Computed values

With PBEsol on r²SCAN+rVV10 geometries, we obtain for anatase TiO2:In,Li (1 In replacing Ti, 1 interstitial Li, 16-formula-unit cell) (lowest-energy config. found, stress = 0, SG Pm, ideal anatase axes a ≤ b) (remark: not checked against measurements; functionals give different space groups) a mean Z*_aa(In) of 3.84 e, an average Born dynamical charge of In along b of 3.85 e, a mean Born effective charge Z*_cc of In of 3.83 e, a mean Z*_aa(Ti) of 6.43 e, an average Born dynamical charge of Ti along b of 6.39 e and a mean Born effective charge Z*_cc of Ti of 5.61 e.